* O interstitial near the Si(001) interface with SiO$_2$, 0.4 Å into the Si from interface 1, bonded to 2 Si at charge +2, bonded to 2 Si at charge -2: TASK (remark: one site in one model; includes a wider rearrangement of the stack; its rebonding leaves an atom further out short of a bond; the defect moves or rebonds away from this site; the same calculation in HSE06 missed its lab check) defect effective U parameter centered on charge state -1 -1.96 eV
* a Ga vacancy near the interface of Al2SiO5 on GaN(0001), 4.1 Å into the GaN from interface 2, the N face, (000-1), of GaN against Al2SiO5, at a site bonded to 4 N: r2SCAN meta-GGA (remark: one site in one model; the same calculation in HSE06 missed its lab check) defect effective U parameter centered on charge state 0 0.55 eV, defect effective U parameter centered on charge state -1 0.37 eV
* an N vacancy near the interface of Si3N4 on GaN(1-100), 0.5 Å into the GaN from interface 2, at a site bonded to 3 Ga + 1 Si: HISS (remark: one site in one model; the same calculation in HSE06 missed its lab check) defect effective U parameter centered on charge state 0 -0.03 eV, defect effective U parameter centered on charge state -1 1.87 eV, defect effective U parameter centered on charge state -2 -0.23 eV
* P vacancy near the Al$_2$O$_3$/InP(001) (In-terminated) interface, 1.9 Å into the InP from interface 2, the lower cation-terminated (001) face of InP against Al2O3, at a site bonded to 4 In: r2SCAN meta-GGA (remark: one site in one model; the defect moves or rebonds away from this site; includes a wider rearrangement of the stack; the same calculation in HSE06 missed its lab check) defect effective U parameter centered on charge state +2 -0.22 eV, defect effective U parameter centered on charge state +1 0.84 eV, defect effective U parameter centered on charge state 0 0.24 eV
* a C vacancy near the interface of SiO2 on 4H-SiC(1-100), 0.2 Å into the 4H-SiC from interface 2, at a site bonded to 1 O + 3 Si: HISS (remark: one site in one model; the defect moves or rebonds away from this site; includes a wider rearrangement of the stack; the same calculation in HSE06 missed its lab check) defect effective U parameter centered on charge state +1 -0.27 eV, defect effective U parameter centered on charge state 0 4.07 eV, defect effective U parameter centered on charge state -1 -0.44 eV
* O interstitial near the m-ZrO$_2$(001)/a-SiO$_2$ interface, 3.6 Å into the monoclinic ZrO2 from interface 1, bonded to 1 O + 3 Zr at charge +2, bonded to 3 Zr at charge -2: r2SCAN meta-GGA (remark: one site in one model; includes a wider rearrangement of the stack; the defect moves or rebonds away from this site; its depth differs with its charge; the same calculation in HSE06 missed its lab check) defect effective U parameter centered on charge state -1 -1.65 eV
* interstitial H near the interface of GeO2 on Ge(111), 2.2 Å into the amorphous GeO2 from interface 1, bonded to 1 O at charge +1, bonded to 1 O at charge -1: r2SCAN meta-GGA (remark: one site in one model; the H stays a proton, with its electrons on the stack's own atoms; the same calculation in HSE06 missed its lab check) defect effective U parameter centered on charge state 0 -0.22 eV
* near-interface interstitial H atom in the HfO$_2$-on-GaN(0001) stack, interface 2: HfO$_2$ on the (000$\bar{1}$) N-terminated face of GaN, site 0.1 Å into the GaN, bonded to 1 N at q = +1, to 3 Hf at q = -1: HSE06 hybrid DFT (remark: one site in one model; includes a wider rearrangement of the stack; the H stays a proton, with its electrons on the stack's own atoms; not converged with the cell's size; this method missed its lab check) defect effective U parameter centered on charge state 0 -2.80 eV